DFT-PBE gives monoclinic Re$_{2}$NbTi in C2/m a density of states within about 0.4 eV of the Fermi energy of 0.629 states/eV per atom.